HfO2 in space group Pca2₁ (No. 29), (111) film at +3% biaxial strain / PBEsol (remark: not checked against measurements) / a lattice parameter 5.303 angstrom / unit-cell parameter b 5.082 angstrom / c 5.088 angstrom
wurtzite AlN doped with 33.3% Y on the cation sites, (0001) film at +1% biaxial strain, one quasi-random Al32Y16N48 cell, single domain / PBEsol (remark: the same calculation in r2SCAN+rVV10 missed its lab check) / d33,f (clamped film, out-of-plane) 12.19 pm/V
clean Mo(110) surface, O atom (in C5O5W; bonded to C, and to Mo of the surface) of the adsorbed product of the step W(CO)6 → W(CO)5* + CO*, coverage 0.89 per nm² / PBEsol ΔSCF on r²SCAN+rVV10 geometries (remark: its lab check passed, but had no case like this; the product may have lower forms) / O 1s core-level binding energy relative to E_F (calibrated against one experimental peak) 530.93 eV
adlayer of TiCp on Si-terminated C49-TiSi2(021) (axes a < c < b), 1.36 nm² cell / rev-vdW-DF2 (remark: at best metastable in rev-vdW-DF2) / φ (coverage 4.4 nm⁻²) 3.61 eV / average QTAIM (Bader) charge per adsorbate at 4.4 nm⁻² 0.55 e
freestanding ZrO2 membrane with (010) faces and 12 cation layers, derived from the polar oIII polymorph (Pca2_1), polar axis c, bare / r²SCAN+rVV10 (remark: this method missed its lab check) / interlayer relaxation between cation layers 1 and 2 relative to the bulk (numbered from the surface, averaged over both faces) -3.5 % / interlayer relaxation between cation layers 2 and 3 relative to the bulk (numbered from the surface, averaged over both faces) 0.3 % / interlayer relaxation between cation layers 3 and 4 relative to the bulk (numbered from the surface, averaged over both faces) -0.4 % / interlayer relaxation between cation layers 4 and 5 relative to the bulk (numbered from the surface, averaged over both faces) 0.1 % / interlayer relaxation between cation layers 5 and 6 relative to the bulk (numbered from the surface, averaged over both faces) 0.0 % / interlayer relaxation between cation layers 6 and 7 relative to the bulk (numbered from the surface, averaged over both faces) 0.1 %
Hf0.5Zr0.5O2:Y,Ce (antipolar Pbca, Y = 6.25% of cations, Ce = 3.12% of cations, compensating V_O = 1.56% of O sites), stress-free, one quasi-random Zr15Hf14Y2CeO63 cell / r²SCAN+rVV10 / pseudocubic lattice parameter, shortest axis 5.046 angstrom / intermediate pseudocubic lattice constant 5.106 angstrom / longest pseudocubic lattice parameter 5.255 angstrom
amorphous InGaZnO4, O atom (bonded to 2 In, 1 Ga and 1 Zn; 3.57 Å from the defect) at interstitial H (charge +1; as a hydroxyl; nearest metals Ga at 2.4 Å, Ga at 2.7 Å, Zn at 2.7 Å, Ga at 2.8 Å and Ga at 3.2 Å) / r2SCAN (remark: not checked against measurements; a learned potential made the glass; includes a lasting rearrangement of the glass; without the cell's charged background, about 0.2 eV higher per unit of positive charge; with the core hole its sign may differ) / initial-state ΔBE(O 1s) vs. the O mean in the defect-free film 0.33 eV / change in the atom's initial-state O 1s binding energy on introducing the defect -0.02 eV
3R-MoS2 [R3m], Si on S's site, on the 3a site with 3 Mo neighbours at a mean 2.40 Å / DD-RSH-CAM (remark: a lower state may be missing; a further charge may be stable) / highest stable charge q 0.00 e / lowest stable defect charge state -2 e
reaction Ti(N(CH3)2)(NH2)(Cp)* → Ti(NH2)(Cp)* + N(CH3)2* on N/Ti-terminated TiN(100) / r²SCAN+rVV10//rev-vdW-DF2 (remark: the same calculation in rev-vdW-DF2 missed its lab check) / activation energy from the adsorbed reactant 1.45 eV
Br loss from SnBr3⁺ to give SnBr2⁺ in the gas phase / ωB97M-V//ωB97X-D3(BJ) (remark: not checked against measurements) / reaction energy for dissociation at 0 K 2.60 eV
a-SiO2 (4.1 OH/nm²), band of the antisymmetric N-C stretch of CH3 bonded to N (mixed with the rock of CH3 bonded to N; one mode per cell) at the reacting site after the step O-H* + SiMe3(NMe2) → O-SiMe2(NMe2)* + CH4, 1.5 nm² cell / r²SCAN+rVV10 (remark: such values missed their lab check in r2SCAN+rVV10; one small patch, and a learned potential made the glass; noisy force constants; the product may have lower forms) / harmonic wavenumber 1068 1/cm
gas-phase reaction InCl2(NHtBu) → InCl2(NH2) + Me2C=CH2 / PBE0-D3(BJ) (remark: not checked against measurements) / ΔH_rxn at 298 K 71.9 kJ mol⁻¹ / ΔS(298 K, 1 bar) for the reaction 183 J/(mol K)
bare Ag(111) surface, ordered monolayer of the thiol C10H5F17S (R-SH → RS* + ½ H2, R = 1H,1H,2H,2H-perfluorodecyl), 3.47 molecules per nm², 1 per cell / r²SCAN+rVV10 on rev-vdW-DF2 geometries (remark: not checked against measurements; without the metal adatoms that real thiolates bind) / monolayer formation energy per molecule from the uncoated substrate and the vapor (negative values favorable) -1.73 eV
polar orthorhombic (Pca21) Hf0.5Zr0.5O2 with Be on 6.25% of the cation sites and compensating vacancies on 3.12% of the O sites, stress-free, one quasi-random Hf15Zr15Be2O62 cell, single domain, axis 1 the long one and 3 along the polarization as counted from fluorite / r2SCAN (remark: not checked against measurements) / elastic stiffness coefficient c44 (Voigt notation) 73 GPa / elastic stiffness coefficient c55 (Voigt notation) 63 GPa / elastic stiffness coefficient c66 (Voigt notation) 90 GPa
Si(100)-(2×1):H with one H per dimer atom, reaction Si-H* + Si2Cl6 → Si-Si(SiCl3)Cl2* + HCl, 1.18 nm² cell, gas at 10 Pa / transition-state theory on rev-vdW-DF2//r²SCAN+rVV10 (remark: this method missed its lab check on sticking probabilities; with estimated vibrations) / log10(r_net / s⁻¹) per site at 150 °C, competing reactions neglected -16.1 / log10(r_net / s⁻¹) per site at 250 °C, competing reactions neglected -13.1 / log10(r_net / s⁻¹) per site at 350 °C, competing reactions neglected -11.1 / log10(r_net / s⁻¹) per site at 450 °C, competing reactions neglected -9.6
full-Heusler Ni2NbGa / r2SCAN (remark: the lattice has imaginary phonons at 295 K in one or more functionals) / unit-cell parameter a 5.934 angstrom; vs measured: a = 5.958 Å (Cu2MnAl type)
the reaction Ru(C2H5)Cl(CO)3* → Ru(C2H4)Cl(CO)3* + H* on Al-terminated RuAl(100) / rev-vdW-DF2 (remark: this method missed its lab check) / activation energy from the adsorbed reactant 1.59 eV
S substituting for Al at the coincidence interface of RhAl(110) with O-terminated α-quartz SiO2(0001), most stable site, one solute atom per 1.25 nm², matched at 10:6 surface cells, rotated by 0°, SiO2 strained by 0.9% and -1.1% / r2SCAN (remark: an idealized interface, with no sites tried inside the SiO2; the partner has distorted; a lower structure may exist) / solute-to-nearest-Rh distance for the S solute 2.14 angstrom / solute-to-nearest-O distance for the S solute 2.70 angstrom / solute-to-nearest-Al distance for the S solute 2.95 angstrom / Bader charge of the sulfur solute -0.21 e / Voronoi volume V_V of solute S 16.1 Å³
reaction Ti(CH3CH(CH2)CH3)I3* → Ti(CH3C(CH2)CH3)I3* + H* on Al-terminated γ-TiAl(110) / optB88-vdW//rev-vdW-DF2 (remark: this method puts whole depositions too far uphill) / energy change of the surface reaction, each species adsorbed on its own 0.17 eV
Al_Si in ScSi(010) (Sc-terminated, site depth 2.1 Å), axes c < a < b / rev-vdW-DF2 (remark: this method missed its lab check on pure metals; run without spin, though it may be magnetic) / substitution energy of Al for Si relative to bulk Al and bulk Si 0.80 eV
Co [P6_3/mmc, No. 194], decohesion at a (0001) layer of rhenium atoms substituting for cobalt, 4.78 Re per nm² or 1 per 4 primitive cells of the plane, neutral cell, cut between atomic planes 1.98 Å apart / r²SCAN+rVV10 on rescaled PBEsol geometries (remark: not checked against measurements) / relaxed work of separation W_sep (both surfaces combined) 5.33 J/m^2
amorphous phase of In-Ga-Zn-O with 3:1:2 cation stoichiometry, Ga atom (bonded to 4 O; 3.07 Å from the defect) at an O vacancy holding one H (charge +1; as H on metal; the missing O was bonded to 2 In and 2 Zn; nearest metals Zn at 1.9 Å, In at 2.1 Å, In at 2.9 Å, Zn at 3.1 Å and Ga at 3.1 Å) / HSE06 on r²SCAN geometries (remark: such values missed their lab check; a learned potential made the glass) / NQCC C_Q for Ga-71 16.2 MHz
ScAl7N8 [Cm], Ta on Al's site, an ordered alloy, on the 2a site with 4 N neighbours at a mean 1.91 Å / HSE06 / d_min(Ta–N), q = +2 1.91 angstrom / off-center displacement of Ta (charge state +2) 0.08 angstrom / d_min(Ta–N), q = +1 1.98 angstrom / off-center displacement of Ta (charge state +1) 0.23 angstrom / d_min(Ta–N), q = 0 2.00 angstrom / off-center displacement of Ta (charge state 0) 0.26 angstrom
Ir(111)-(2×2) with 0.25 ML of O in fcc sites, surface Ir atom (bonded to 9 Ir, and to Al of the adsorbate; 1.3 Å below the adsorbate-free surface's top heavy atom) beside reacted AlMe2Cl (split into CH3AlCl (on Ir and O) and CH3 (on O)), coverage 0.98 per nm² / r²SCAN on r²SCAN+rVV10 geometries (remark: other products may be lower) / atoms-in-molecules (AIM) charge on Ir in the ground state -0.54 e / Bader atomic charge q(Ir) in the core-hole final state, hole charge counted -0.65 e
3C-SiC, substitutional La on the Si site (La_{Si}) / r2SCAN (remark: this charge state isn't settled) / d_min(La–C), q = +2 2.20 angstrom / off-center displacement of La (charge state +2) 0.38 angstrom
Si0.5Ge0.5(100)-(2×1), with one H on each dimer atom, etch step H(g) → H (on its neighbour Ge), with the surface's Ge-Ge parted (the first reaction of H• near the Si-Ge back bond of (*Ge)(*Si)SiH2; once the site has reacted with 1 H2), at a site where one Ge atom starts bonded to Si at 2.39, Ge at 2.43, Ge at 2.44, Ge at 2.45 Å, 1.22 nm² cell / r²SCAN+rVV10 (remark: this method missed its lab check on barriers; another bond may react more easily; no saddle was found; one random arrangement of the alloy; semilocal DFT tends to lower or remove radicals' barriers) / barrier height measured from the initial state of the reaction path 0.00 eV
ZnTe [F-43m], Ti on Zn's site / G0W0 from r²SCAN + r²SCAN+rVV10 relaxation energies (remark: spin-orbit coupling matters here, and is left out; less sure for a partly filled d or f shell; a charge may not be stable; not converged with the cell's size; not checked against measurements) / ε(2+/1+) − E_v 0.47 eV
*CH2CHCHCH + *O → *CH2CHCHC + *OH on Rh(111) / harmonic transition-state theory on optB88-vdW//rev-vdW-DF2 (remark: the same calculation in rev-vdW-DF2 missed its lab check on barriers) / lg(k_f/s⁻¹) at 200 °C, site-normalised, unit coverages 0.2 / lg(k_f/s⁻¹) at 300 °C, site-normalised, unit coverages 2.5 / lg(k_f/s⁻¹) at 400 °C, site-normalised, unit coverages 4.2 / log10 of the reverse rate constant in s⁻¹ at 300 °C, per site at unit coverages 3.5
aqueous oxidation of the Si-H bond of Si(SiH3)(CH3)(OH)-H (a cluster model of silicon with carbon) by H2O2, 3 further explicit waters, etchant at 1 mol/L, multistep oxidation / r²SCAN-D4/SMD//B3LYP-D4 (remark: this method missed its lab check) / Gibbs free energy barrier at 25 °C (largest rise from the reactants or any preceding minimum) 81.4 kJ mol⁻¹ / lg(k/s⁻¹) per bond from Eyring theory at 25 °C and c(etchant) = 1 mol/L -1.5
near-interface Si dangling bond with two C and one N back-bonds at nitrided SiO2 on 4H-SiC(11-20), 0.6 Å into the 4H-SiC from interface 1, total charge +1, reaction: Si-H + H in a bond of the channel → bare Si + H2 / HSE06 (remark: one path at one site in one model; the bonds that change differ from those named; this method missed its lab check) / energy of the initial state relative to the neutral dangling bond alone, H2 in the gas and a hole at the valence edge of 4H-SiC -1.37 eV / energy of the transition state relative to the neutral dangling bond alone, H2 in the gas and a hole at the valence edge of 4H-SiC -0.55 eV / energy of the final state relative to the neutral dangling bond alone, H2 in the gas and a hole at the valence edge of 4H-SiC -1.55 eV
excess hydrogen atom in a-Ti35Al15N50, in one cell, at the most stable site, with nearby atoms Al 1.72, Al 1.87, Ti 2.24 Å away, without zero-point energy / r2SCAN (remark: not checked against measurements; a learned potential made the glass) / ΔE_sol per atom from H2(g) at the lowest-energy site -0.82 eV
SiF3N(CH3)2 adsorbed on Ni-terminated δ-Ni2Si(100) (axes b < a < c) / rev-vdW-DF2 / nearest surface Ni distance from adsorbate N 2.08 angstrom / d(C–N) in the adsorbate 1.50 angstrom / d(N–Si) in the adsorbate 1.75 angstrom / longest intra-adsorbate Si-F bond length 1.59 angstrom